We ran r2SCAN on MnPt4Fe5 (P4/m) and found that its total magnetic moment per atom is 2.11 Bohr magnetons per atom. When PtCoMnMg (P-42m) is calculated with PBEsol, the total magnetic moment per atom is 1.04 Bohr magnetons per atom. We ran LDA on RhAg3Pd2 (P4/mmm) and found that its total magnetic moment per atom is 0.10 Bohr magnetons per atom. When CrMn2Se6 (C2/m) is calculated with HSE06, the total magnetic moment per atom is 0.92 Bohr magnetons per atom. When Cu3V (P63/mmc) is calculated with rev-vdW-DF2 (remark: not the ground state), the total magnetic moment per atom is 0.45 Bohr magnetons per atom. We ran r2SCAN on KSmO2 (R-3m) (+0.75% uniaxial strain along [11-20]) and found that its total magnetic moment per atom is 1.25 Bohr magnetons per atom. We ran r2SCAN on cubic perovskite potassium manganese trichloride and found that its total magnetic moment per atom is 0.00 Bohr magnetons per atom. When GaNi2Eu (P63/mmc) is calculated with HISS, the total magnetic moment per atom is 1.83 Bohr magnetons per atom. When Co5Pd2Ni5 (C2/m) (-2% biaxial strain in the (010) plane) is calculated with r2SCAN, the total magnetic moment per atom is 1.14 Bohr magnetons per atom. We ran r2SCAN on hexagonal Gd2O2S (P-3m1) (+2.25% biaxial strain in the (11-20) plane) and found that its total magnetic moment per atom is 2.80 Bohr magnetons per atom. When FeMn3Nb4 (Pmmm) (under biaxial strain of +0.8% in the (010) plane) is calculated with PBEsol, the total magnetic moment per atom is 0.08 Bohr magnetons per atom. We ran PBEsol on Ni3PdFe2Mn2 (C2/m) and found that its total magnetic moment per atom is 0.00 Bohr magnetons per atom. We ran HSEsol on GaAl2Fe9 (C2/m) (C2/m-ordered) (remark: doubtful: the cells may be in different spin or electronic states, so their differences needn't come from the stated change) and found that its total magnetic moment per atom is 2.00 Bohr magnetons per atom. We ran r2SCAN-L on Rh2O3(II)-type iron sesquioxide (Pbcn) (uniaxial strain ∥ [100]: +1%) and found that its total magnetic moment per atom is 1.93 Bohr magnetons per atom. As measured, unstrained Fe2O3 (γ) has a saturation moment per atom of 0.46 μB. We ran HSE06 on RePbF6 (R-3m) and found that its total magnetic moment per atom is 0.38 Bohr magnetons per atom. We ran rev-vdW-DF2+U on TaFeSr2O6 (P4/mmm) (under biaxial strain of +2% in the (001) plane) and found that its total magnetic moment per atom is 0.50 Bohr magnetons per atom.